Zn(C2H5)2 adsorbed on Mo(110) with an F precoverage of 10.7 nm⁻², periodic surface cell of 1.12 square nanometres by RPBE//rev-vdW-DF2 (remark: the same calculation in rev-vdW-DF2 missed its lab check on clean surfaces; the layer rearranges into a higher form than its reference, and a lower one may exist; an adsorbed state may be short-lived; the layer has a lower arrangement that the search missed) → ΔE_ads (negative for stable adsorption) -0.04 eV
acetic acid adsorbed on bare β-Mo2N(001), non-dissociative adsorption, θ = 0.69 nm⁻² by vdW-DF2 (remark: the same calculation in r2SCAN+rVV10 missed its lab check; the surface is metastable, as it has a lower form) → binding energy to the surface (negative if bound) -1.25 eV
Ta(NMe2)5 adsorbed on bare β-Ga2O3(010), non-dissociative adsorption, θ = 0.73 nm⁻² by r2SCAN+rVV10 (remark: not checked against measurements; partly dissociated, with a bond stretched by over 18%; the surface is metastable, as it has a lower form; at best metastable, as a reacted form is lower in r2SCAN+rVV10) → binding energy to the surface (negative if bound) -3.50 eV
adsorbed H2O on amorphous HfO2 at an OH coverage of 6.7 groups per nm², non-dissociative adsorption, θ = 0.84 nm⁻² by rev-vdW-DF2//r2SCAN+rVV10 (remark: not checked against measurements; one small patch, and a learned potential made the glass) → binding energy to the surface (negative if bound) -0.80 eV
AlF3 adsorbed on Al/Ni-terminated NiAl(110) by r2SCAN+rVV10//rev-vdW-DF2 (remark: the same calculation in rev-vdW-DF2 missed its lab check) → ΔE_ads (negative for stable adsorption) -2.20 eV, reaction energy of formation from solid aluminum, gaseous HF and gaseous H2 -5.99 eV
(3-aminopropyl)triethoxysilane adsorbed on TiN(111), with a full layer of NH in the places of the next N, non-dissociative adsorption, θ = 0.68 nm⁻² by r2SCAN+rVV10 (remark: not checked against measurements; an idealized termination) → binding energy to the surface (negative if bound) -0.96 eV
Ru(tmm)(CO)3 adsorbed on Ru(0001) precovered with 10.1 O per nm², 1.59 nm² cell, tmm: trimethylenemethane by RPBE//rev-vdW-DF2 (remark: the same calculation in rev-vdW-DF2 missed its lab check on clean surfaces) → ΔE_ads (negative for stable adsorption) 1.10 eV
SiMe3(OMe) adsorbed on α-cristobalite SiO2(101) with 4.9 single silanols per nm², non-dissociative adsorption, θ = 0.61 nm⁻² by CCSD(T)-corrected RPA+rSE//r2SCAN+rVV10 (remark: not checked against measurements) → binding energy to the surface (negative if bound) -0.74 eV
Ru(EtCp)2 adsorbed on bare α-Al2O3(0001), non-dissociative adsorption, θ = 0.73 nm⁻² by RPBE-D3//r2SCAN+rVV10 (remark: not checked against measurements) → binding energy to the surface (negative if bound) -1.68 eV
ZrCp(NMe2)3 adsorbed on amorphous Si3N4 with 4.3 NH2 and 4.3 NH per nm², coverage 0.86 per nm², intact by r2SCAN+rVV10 (remark: not checked against measurements; partly dissociated, with a bond stretched by over 18%; one small patch, and a learned potential made the glass; the surface is metastable, as it has a lower form; a bond of the surface opens) → binding energy to the surface (negative if bound) -1.65 eV
AlCl3 on the rutile TiO2 (110) surface, bare, non-dissociative adsorption, θ = 0.87 nm⁻² by rev-vdW-DF2//r2SCAN+rVV10 (remark: not checked against measurements; depends on the slab's thickness; counts from the monomer, though the vapour can be largely dimers) → binding energy to the surface (negative if bound) -2.24 eV
atomic H adsorbed on AlN(0001), with three F for every four top Al atoms, adsorbate density 1.00 nm^-2 by HSE06-D3//r2SCAN+rVV10 (remark: not checked against measurements; the slab has an unscreened polarization field; a bond of the surface opens) → binding energy to the surface (negative if bound) -0.68 eV, adsorption energy per half H2 molecule consumed, free H2 as reference 1.58 eV